{"formula": "polar o-Hf0.5Zr0.5O2 with 9.38% of the cations replaced by Co and 4.69% of the O sites left vacant as compensation", "case": "fully relaxed, single Zr15Hf14Co3O61 SQS", "xc": "DFT-r2SCAN", "remark": "not checked against measurements", "average high-frequency dielectric constant ε_∞": 4.84}
{"formula": "SiO2 in the amorphous state", "case": "one triplet O2 molecule, passing through one cell's bottleneck ring (9 Si, 9 O), centered 2.66 Å from the nearest glass atom before insertion, nearest contact O···O = 2.73 Å", "xc": "r2SCAN+rVV10", "remark": "not checked against measurements; a learned potential made the glass; the search can miss sites where the gas takes an electron or reacts", "energy barrier for permeation from the gas phase to the highest saddle point on the most favourable path through the glass [eV]": -0.10, "migration barrier from the lowest-energy site to the highest saddle point on the most favorable path through the glass [eV]": 0.17, "ΔE_ZPE for the barrier to permeation [eV]": 0.03}
{"formula": "MeOH adsorbed on fluorinated bixbyite Y2O3(111), with 3.1 bridging F per nm²", "case": "molecular adsorbate, areal density 0.52 nm⁻²", "xc": "r2SCAN+rVV10", "surface preparation energy (distortion to the adsorption geometry) [eV]": 0.15, "adsorbate distortion energy [eV]": 0.03, "interaction energy of adsorbate and substrate frozen in their adsorbed geometries [eV]": -1.36, "adsorption energy contribution from nonlocal vdW correlation [eV]": -0.16, "ZPE change on adsorption [eV]": 0.06, "top harmonic vibrational wavenumber of the adsorbate [cm⁻¹]": 3272}
{"formula": "[Ni(H2O)6]²⁺(aq) + C6H5N3(aq) ⇌ [Ni(C6H5N3)(H2O)5]²⁺(aq) + H2O", "case": "ligand, in any protonation state: benzotriazole", "xc": "LC-ωPBE-D3(BJ)/SMD//B3LYP-D4 with no outer waters", "remark": "the same calculation in ωB97M-V/SMD missed its lab check; the method's mean absolute error on like measurements is 8.8 log units", "log10 of the stability constant at 25 °C": 3.2}
{"formula": "ALD surface step Al(N(CH3)2)Cl2* → AlCl2* + N(CH3)2* on the Al/Sc-terminated Al3Sc(111) slab", "xc": "RPBE//rev-vdW-DF2", "remark": "this method puts whole depositions too far uphill", "reaction energy at infinite separation of the adsorbed species [eV]": 0.28}
{"formula": "CH3C(CH)C(CH2)CH3* + O* → CH3C(CH)C(CH)CH3* + OH* on Ru(10-11)", "xc": "RPBE//rev-vdW-DF2", "remark": "not checked against measurements", "reaction energy at infinite separation of the adsorbed species [eV]": 0.08}
{"formula": "the gas-phase dissociative ionization e⁻ + As(iPr)Cl2 → As(iPr)Cl + Cl⁺ + 2 e⁻", "xc": "CCSD(T)//ωB97X-D3(BJ)", "remark": "not checked against measurements", "0 K thermochemical limit for the reaction [eV]": 16.21}
{"formula": "reaction CH3COOH + Ge(OH)3(OSiH3) → Ge(OH)3(OC(O)(CH3)) + SiH3(OH) in aqueous solution", "case": "un-ionized molecules at 1 M in pure water, without explicit solvation", "xc": "r2SCAN-D4/SMD//B3LYP-D4", "remark": "checked against only a few measurements", "ΔG of reaction (25 °C) [kJ/mol]": 11.3}
{"formula": "decomposition of adsorbed MoO2(NH2)Br2 to adsorbed MoO2Br2 and NH2 over the Mo/N-terminated (001) surface of β-Mo2N", "xc": "rev-vdW-DF2", "remark": "this method missed its lab check; further bonds break past the saddle", "energy barrier for the surface reaction from the adsorbed initial state [eV]": 0.57}
{"formula": "CH3NC(CH3)NCH2(ads) on Al-terminated CuAl2(001), θ phase", "xc": "rev-vdW-DF2", "nearest surface Al distance from adsorbate C [Å]": 2.04, "nearest surface Al distance from adsorbate N [Å]": 1.98, "longest C-N bond length in the adsorbate [Å]": 1.51, "C-C bond length of the adsorbed species [Å]": 1.50}
{"formula": "free-standing HfO2 slab (parent phase: antipolar orthorhombic Pbca, orientation: (211), cation layers: 5)", "case": "Miller indices referred to a 10.0 × 5.2 × 5.0 Å cell, clean surface", "xc": "r2SCAN+rVV10", "remark": "not checked against measurements; the k-mesh can miss a band edge", "bulk-referenced electron affinity (average of the two surfaces) [eV]": 2.74}
{"formula": "gas-phase dissociative ionization e⁻ + ZnEt(SMe) → Zn(SMe) + C2H5⁺ + 2 e⁻", "xc": "CCSD(T)//ωB97X-D3(BJ)", "remark": "not checked against measurements", "0 K thermochemical limit for the reaction [eV]": 11.06}
{"formula": "single gas-phase pair of neutral O atoms", "case": "lowest-energy state found, separate α and β spatial orbitals", "xc": "scalar-relativistic PBE0", "remark": "unlike r2SCAN's", "net unpaired electron count at an internuclear distance of 0.5 Å": 0.00}
{"formula": "bare Ge(100), with buckled dimers (p(2×2))", "case": "C atom (in C9H24HfN3; bonded to 2 H, N and C; one of 3 alike) of the adsorbed product of the step Hf(NEtMe)4 → Hf(NEtMe)3* + NEtMe*, coverage 0.78 per nm²", "xc": "r2SCAN ΔSCF on r2SCAN+rVV10 geometries", "remark": "not checked against measurements; the product may have lower forms", "shift in C 1s core binding energy relative to carbon attached to 2 H, N and another C in Hf(NMeEt)4 gas [eV]": -0.02, "initial-state part of the C 1s shift (relative to C bonded to 2 H, N and C in gaseous Hf(NEtMe)4) [eV]": 1.64, "final-state (screening) part of the C 1s shift (relative to C bonded to 2 H, N and C in gaseous Hf(NEtMe)4) [eV]": -1.66}
{"formula": "reaction Al(N(CH3)2)3Br* → Al(N(CH3)2)2Br* + N(CH3)2* on Al-terminated γ-TiAl(110)", "xc": "harmonic transition-state theory on rev-vdW-DF2", "remark": "this method missed its lab check on barriers", "log10 of the forward rate constant in s⁻¹ at 200 °C": 7.5, "log10 of the forward rate constant in s⁻¹ at 300 °C": 8.5, "log10 of the forward rate constant in s⁻¹ at 400 °C": 9.2, "log10 of the reverse rate constant in s⁻¹ at 300 °C, per site at unit coverages": 2.3}
{"formula": "Si(100)-(2×1), with one H on each dimer atom versus methylated amorphous SiO2 (a model of SiOCH), with 2.8 Si-CH3 and 1.4 OH per nm²", "case": "initial uptake of tricarbonyl(2,3-dimethylbutadiene)ruthenium with no inhibitor, precursor partial pressure 10 Pa", "xc": "transition-state theory on rev-vdW-DF2//r2SCAN+rVV10 (no better than guessing on published processes)", "remark": "this method missed its lab check on sticking probabilities; first steps on ideal surfaces, not a film's selectivity; one patch of a glass that a learned potential made; the slab may have a lower form; this approach missed its lab check on selectivity; uptake on SiOCH may be too low", "decadic logarithm of the rate of uptake on H-terminated Si normalised to that on SiOCH (150 °C)": -3.1}
{"formula": "Si-terminated (112) slab of tetragonal WSi2 with Ni substituted at one Si site 0.5 Å below the surface", "xc": "rev-vdW-DF2", "remark": "this method missed its lab check on pure metals", "Ni-for-Si replacement energy (reference states: ferromagnetic solid for Ni, elemental solid for Si) [eV]": -0.04, "solute segregation energy (zero at the corresponding site 4.4 Å deep, negative where this site is more stable) [eV]": -1.45}
{"formula": "adsorbed N2 on a fluorinated wz-ZnO (10-10) surface carrying 11.9 F atoms per nm²", "case": "molecular adsorbate, areal density 0.75 nm⁻²", "xc": "r2SCAN+rVV10", "remark": "the surface is metastable, as it has a lower form", "net Bader charge of the adsorbate [e]": 0.01, "vacuum level shift upon adsorption [eV]": -0.08}
{"formula": "(2×1) phase of H-covered Si(001)", "case": "reaction SiH2(g) + H* → SiH3* (insertion in a surface bond) at a surface Ge atom next to Ge, cell cross-section 2.36 nm² parallel to the surface", "xc": "HSE06-D3(BJ)//r2SCAN+rVV10", "remark": "not checked against measurements; a structure isn't fully relaxed", "reaction energy relative to the separated reactants [eV]": -3.15}
{"formula": "cubic MgO", "sg": "Fm-3m", "case": "slip by 1/2[1-10] on (110), ε_xx = ε_yy = +2%, with x and y in the plane", "xc": "DFT-r2SCAN", "modulus of the Burgers vector for this slip [Å]": 3.032}
{"formula": "α-Al2O3", "case": "Br hopping between interstitial positions, path: the lowest for long-range travel, charge +1", "xc": "DFT-HSE06", "remark": "not checked against measurements", "diffusion barrier [eV]": 1.62}
{"formula": "orthorhombic TiSi2", "sg": "Fddd", "case": "Ir on the Ti site, a < b < c", "xc": "DFT-r2SCAN", "remark": "not checked against measurements", "relative formation energy of Ir (most stable site = 0) under extreme Ti-rich conditions, at which a native defect forms at no energy cost [eV]": 0.59, "relative formation energy of Ir (most stable site = 0) under extreme Si-rich conditions, at which a native defect forms at no energy cost [eV]": 0.00, "defect formation energy relative to the lowest-energy Ir site, with chemical potentials halfway between their extremes [eV]": 0.00}
{"formula": "SiClF3(ads) → SiClF2(ads) + F(ads) on NiSi(111) with mixed Ni/Si termination", "xc": "RPBE//rev-vdW-DF2", "remark": "the saddle is mainly another motion than the bond's breaking", "transition-state energy referenced to the vapour-phase reactant [eV]": 1.06}
{"formula": "freestanding 2H-phase WS2 monolayer with one W atom replaced by Nb under 4% in-plane biaxial tension", "xc": "r2SCAN+rVV10", "remark": "a lower bound, as the guest's own compounds aren't counted; not checked against measurements", "defect formation energy in the neutral charge state, W-rich limit, bulk bcc Nb as the Nb reservoir [eV]": -1.34, "defect formation energy in the neutral charge state, S-rich limit, bulk bcc Nb as the Nb reservoir [eV]": -3.73}
{"formula": "wurtzite GaN with Ca on 16.7% of the cation sites and Ti on 16.7% of the cation sites", "case": "(0001) film at +2% biaxial strain, one quasi-random Ga32Ca8Ti8N48 cell, single domain", "xc": "DFT-r2SCAN", "remark": "not checked against measurements", "e33 [C/m2]": 1.41, "e31 [C/m2]": -0.22, "e15 [C/m2]": -0.12, "e31,f [C/m2]": -0.87}
{"formula": "fluorinated bixbyite In2O3(111), with 3.4 F per nm²", "case": "reaction In* + 3 F* + 2 CH4(g) → In vacancy + InF(CH3)2(g) + 2 HF(g) at a top In atom (originally bonded to 3 O and 3 F), 1.78 nm² cell", "xc": "RPBE//r2SCAN+rVV10", "remark": "r2SCAN+rVV10 missed its lab check on which materials etch", "overall reaction energy per atom removed [eV]": 5.18}
{"formula": "aqueous cleavage of the Ge-Ge bond of GeH3-GeH3 (a cluster model of germanium) by HF2⁻", "case": "reactants plus 3 explicit H2O, etchant conc. 1 M, direct non-adduct route", "xc": "LC-ωPBE-D3(BJ)/SMD//B3LYP-D4", "remark": "this method missed its lab check; rough, as its top isn't a saddle; ωB97M-V's barriers for Ge and SiGe are far above those from measured etch rates", "ΔG‡ at 25 °C (maximum rise in G from the reactants or any prior minimum) [kJ/mol]": 166.1, "per-bond log10 TST rate (rate in s⁻¹) for 1 M etchant at T = 25 °C": -16.3}
{"formula": "GaN", "case": "Ni interstitial defect, charge +2, spin 1, about C3v symmetry, nucleus: Ga with 4 N at 1.93 to 2.01 Å, 4.07 Å from the atom with the most spin, mean of 3 alike", "xc": "DD-PBE0 on HSE06 geometries", "C_Q(⁶⁹Ga) [MHz]": 22.5, "spin density integrated over the atom's Voronoi cell [electrons]": 0.015}
{"formula": "the Σ9 (111)/(-1-15)[1-10] asymmetric tilt grain boundary in fcc Cu", "xc": "RPBE", "remark": "the same calculation in r2SCAN missed its lab check; a lower structure may exist; may depend on the cell's size", "grain boundary energy per unit area [J/m²]": 0.591}
{"formula": "AlH(CH3)2 adsorbed on Al-terminated Al3Ti(110)", "xc": "rev-vdW-DF2", "remark": "some starts fell apart, so it may be short-lived", "d_min(Al_ads-Al_surf) [Å]": 2.63, "nearest surface Ti distance from adsorbate Al [Å]": 2.78, "nearest surface Al distance from adsorbate C [Å]": 2.13, "nearest surface Al distance from adsorbate H [Å]": 1.73, "longest Al-C bond length in the adsorbate [Å]": 2.36, "adsorbate Al–H bond length [Å]": 1.81}
{"formula": "β-Si3N4(0001) with 6.0 NH2 and 6.0 NH per nm²", "case": "band of the C-H stretch of CH3 bonded to O (mixed with the antisymmetric C-H stretch of CH3 bonded to O; one mode per cell) at the reacting site after the step N-H* + Hf(OMe)4 → N-Hf(OMe)3* + MeOH, 1.5 nm² cell", "xc": "r2SCAN+rVV10", "remark": "not checked against measurements; the product may have lower forms", "I_IR per cell (E ⊥ surface) [km/mol]": 46}
{"formula": "cubic CoSi2", "sg": "Fm-3m", "case": "free-standing 1.2 nm diameter [100] nanowire, 48-atom Co16Si32 repeat unit", "xc": "RPBE on rescaled r2SCAN geometries", "remark": "functionals differ widely on its moments; its moments gain little, and may vanish with more k-points", "max. site magnetic moment [μ_B]": 0.00}